Computed values

Q: What does PBEsol give for orthorhombic GaAl₂AsSb₂ (100) [Imm2] (6.4 Å thick layer)?
A: The surface energy σ is 0.66 J/m².

Task: estimate the PW91 result for a (10-10) film of AuCuSn2 (about 8 Å thick, with Ag for the outermost Sn).
Answer: E_vac − E_F 4.34 eV

Task: estimate the r2SCAN result for a neutral Co-on-Sb antisite in CoSb3 [Im-3] (32-atom cell).
Answer: greatest distance moved by any host atom 0.275 Å

Q: What does PBE give for bismuth at the germanium position (next to 4 Si) in trigonal SnSiGe₂ [P3m1] (1 out of 16)?
A: The length of lattice vector a is 4.214 Å, the unit cell dimension c is 13.77 Å, the mean distance between the dopant and its 4 nearest neighbours is 2.743 Å and the volume change per atom is 2.607 %.

Q: What does RPBE give for the (11-20) surface of InAlPSb [R3m] (8.4 Å film)?
A: The electron affinity χ is 3.73 eV.

Task: estimate the PBE+D3(BJ) result for phosphorus at the sulfur position (site 2 of 7) in trigonal W₄S₇Te [P3m1] (1 out of 21).
Answer: length of lattice vector a 3.201 Å, unit cell dimension c 24.34 Å, mean distance between the dopant and its 3 nearest neighbours 2.429 Å and volume change per atom -0.867 %

Task: estimate the WC result for the (001) surface of tetragonal WSi2 [I4/mmm] (11.7 Å film) (remark: doubtful: it includes the strain energy of another functional's geometry).
Answer: surface energy σ 2.75 J/m²

Task: estimate the PBEsol result for a neutral As vacancy in AlInGa2P3As [Pm] (32-atom cell).
Answer: mean radial displacement of the defect's first coordination shell (positive outward) -0.269 Å and greatest distance moved by any host atom 0.885 Å